Computed values

The (221) facet of monoclinic Ca2MgCu2 (C2/c) was studied in DFT (r2SCAN), where its γ_surf equals 0.83 J/m2. Ag2InGaO4 (P2/m) was studied in r²SCAN+rVV10, where its shear modulus equals 38 GPa and its elastic modulus equals 105 GPa. Within DFT (r2SCAN), a neutral O vacancy in Ca2Hf3O8 (C2/m) is found to have a net magnetic moment of the vacancy supercell relative to the pristine supercell of 0.00 μB. tetragonal FeBe12 (I4/mmm) was studied in DFT (r2SCAN), where its maximum local magnetic moment equals 2.20 μB, its magnetic polarization J equals 0.00 T, its abs((N_↑ − N_↓)/(N_↑ + N_↓)) at EF equals 0.00 % and its min(E_non-FM) − EFM equals -82 meV per magnetic atom. Within a learned potential, on slabs that it relaxed and DFT didn't, tetragonal triiron phosphide (I-4) is found to have a Wulff-averaged surface energy from slabs optimized by a machine learning interatomic potential without DFT relaxation of 2.15 J/m2, a relative area of the predominant {hkl} family on the equilibrium crystal shape (ECS), from MLIP-optimized slabs without DFT reoptimization of 36 %, a flatness of the Wulff polyhedron based on surface slabs relaxed only with a machine-learned force field of 1, an elongation of the equilibrium crystal shape from slabs relaxed with a machine-learned potential rather than DFT of 1.08 and a Wulff particle sphericity Ψ (surface slabs relaxed by a machine-learning force field, not DFT) of 0.95. C on N's site in (NO2)AsF6 (C2/m) was studied in r²SCAN+rVV10, against HSE06's band edges, where its trap depth of the deepest defect level, relative to the nearest band edge equals 2.85 eV, its EA − EV equals 2.85 eV, its classical energy barrier to non-radiative capture at the defect equals 0.67 eV and its photon energy at the acceptor emission maximum equals 1.84 eV. Within DFT (r2SCAN), RhSn4 (I41/acd) is found to have a V/N of 23.3 Å3/atom. Within the study of adsorption in HSE06+D4 (starting from r²SCAN's structures), the (11-21) surface of SmMgAu (P-62m) (remark: on one of two sides that nearly tie) is found to have a CO adsorption energy (HSE06+D4) of -1.48 eV and a difference in adsorption energies (H minus CO) at the HSE06-D4 level of 0.41 eV. The (102) facet of tetragonal MgGa2SnAs4 (I-42m) was studied in r²SCAN+rVV10, where its IP equals 5.19 eV. Within r²SCAN+rVV10, monoclinic HgSnS (P21/m) is found to have a formation energy per atom of -0.26 eV per atom. Within DFT (r2SCAN), a neutral O vacancy in Ca2LaRuO6 (Pc) is found to have a net magnetic moment of the vacancy supercell relative to the pristine supercell of 1.99 μB. The (310) facet of cubic CuAl5S8 (F-43m) was studied in DFT (r2SCAN), where its γ_surf equals 0.64 J/m2.